Within PBEsol, a neutral Ga vacancy in YMn2Ga2C in P4/mmm (24-atom cell, from the pure elements) is found to have a formation energy of 2.0 eV.
Within r²SCAN+SOC, a neutral Pt vacancy (site 2 of 3) in Mg2Pt5Sb in Pbam (32-atom cell, from the pure elements) (remark: doubtful: it includes the strain energy of another functional's geometry) is found to have a formation energy of 0.9 eV.
Within OFR2, a neutral Sc antisite on the Pd site in scandium palladium phosphide ScPdP in P31m (supercell size: 27 atoms, reference: pure elements) (remark: doubtful: it includes the strain energy of another functional's geometry) is found to have a formation energy of 0.8 eV.
A neutral La vacancy (next to 4 La and 12 Ni) in La-Ni-Au compound La3Ni8Au in Cm (supercell size: 36 atoms, reference: pure elements) was studied in r2SCAN, where its formation energy equals 1.3 eV.
Within SevenNet-0+D3(BJ) (machine-learned potential), a neutral F vacancy in lithium hexafluorohafnate in P-31m (supercell size: 27 atoms, reference: pure elements) is found to have a formation energy of 6.2 eV.
A neutral Se vacancy (4-fold site) in potassium pentaselenide in C2/m (K-rich limit, 28-atom supercell) was studied in r²SCAN+D4, where its formation energy equals 0.2 eV.
Within PBEsol, a neutral Ge antisite on the Sn site (next to 2 Ge and 2 Si) in SnGe4Si in Cm (supercell size: 36 atoms, reference: pure elements) is found to have a formation energy of -0.1 eV.
A neutral P antisite on the As site in Ga4PAs2Sb in P-42m (supercell size: 32 atoms, reference: pure elements) was studied in PBEsol, where its formation energy equals -0.1 eV.
Within AM05, a neutral Ga vacancy (site 5 of 6) in Ga6AlP4As3 in Imm2 (supercell size: 28 atoms, reference: pure elements) (remark: doubtful: it includes the strain energy of another functional's geometry) is found to have a formation energy of 3.8 eV.
Within rev-vdW-DF2, a neutral S vacancy (next to 1 Ta and 2 W) in a sheet of Ta2W2MoS10 (30-atom cell, from the pure elements) (remark: doubtful: it includes the strain energy of another functional's geometry) is found to have a formation energy of 3.4 eV.
A neutral Zr vacancy in Zr-Ni-Zn compound ZrNi2Zn3 in P6/mmm (supercell size: 36 atoms, reference: pure elements) was studied in PBEsol, where its formation energy equals 4.4 eV.
Within r2SCAN, a neutral Li vacancy (site 1 of 4) in Li4CuCl5 in R3m (40-atom cell, from the pure elements) is found to have a formation energy of 3.7 eV.
A neutral Zn vacancy in V4ZnC2S in P-6m2 (supercell size: 32 atoms, reference: pure elements) was studied in HSE06 (remark: doubtful: it includes the strain energy of another functional's geometry), where its formation energy equals 2.4 eV.
Within HSE06, a neutral Mg vacancy (11-fold site) in Sr-Mg-Au compound SrMg6Au4 in P-6m2 (supercell size: 33 atoms, reference: pure elements) (remark: doubtful: it includes the strain energy of another functional's geometry) is found to have a formation energy of 1.5 eV.
Within PET-OMat-S (machine-learned potential), a neutral N vacancy (next to 4 In) in In2AlN2As in P3m1 (supercell size: 24 atoms, reference: pure elements) is found to have a formation energy of 1.0 eV.
Within BEEF-vdW, a neutral Al vacancy (12-fold site) in Zr-Cu-Al compound ZrCu4Al8 in Immm (supercell size: 26 atoms, reference: pure elements) (remark: doubtful: it includes the strain energy of another functional's geometry) is found to have a formation energy of 0.0 eV.
A neutral Xe interstitial in LiCa2NSe in P4/mmm (40-atom cell, from the pure elements) was studied in SevenNet-l3i5+D3(BJ) (machine-learned potential), where its formation energy equals 4.7 eV.
Within LDA, a neutral As-on-In antisite (next to 1 As and 3 Sb) in In2Al5As6Sb in Cm (42-atom cell, from the pure elements) (remark: doubtful: it includes the strain energy of another functional's geometry) is found to have a formation energy of 0.7 eV.
A neutral As vacancy (next to 4 In) in indium gallium arsenide In5Ga3As8 in P3m1 (supercell size: 32 atoms, reference: pure elements) was studied in r2SCAN, where its formation energy equals 2.5 eV.
A neutral Pt vacancy (7-fold site) in Ba3Pt7Cu2 in R-3m (36-atom cell, from the pure elements) was studied in r2SCAN, where its formation energy equals 1.7 eV.
A neutral Nb vacancy in Ta2Nb in I4/mmm (27-atom cell, Nb-rich) was studied in PBEsol, where its formation energy equals 3.3 eV.
A neutral Sc vacancy in YScAlInN4 in P2/m (supercell size: 32 atoms, reference: pure elements) was studied in MACE-MPA-0+D3(BJ) (machine-learned potential), where its formation energy equals 6.6 eV.
Within GAM, a neutral Pt vacancy in Pt-Au compound PtAu7 in Fm-3m (Au-rich limit, 32-atom supercell) (remark: doubtful: it includes the strain energy of another functional's geometry) is found to have a formation energy of 1.0 eV.
Within r2SCAN, a neutral As antisite on the Zr site (14-fold site) in zirconium rhodium arsenide Zr6RhAs2 in P31m (supercell size: 27 atoms, reference: pure elements) is found to have a formation energy of 0.2 eV.